rev-vdW-DF2//r²SCAN+rVV10 predicts that bis(cyclopentadienyl)cobalt adsorbed on a full inhibitor layer of bis(dimethylamino)dimethylsilane (bound by SiMe2(NMe2)2 + H* → SiC4H12N* + C2H7N; 0.7 per nm²) on methylated amorphous SiO2 (a model of SiOCH), with 2.8 Si-CH3 and 1.4 OH per nm² (1.45 nm² cell) (remark: not checked against measurements; one patch of a glass that a learned potential made; the slab may have a lower form) has a molecular adsorption energy (negative if bound) of -0.57 eV.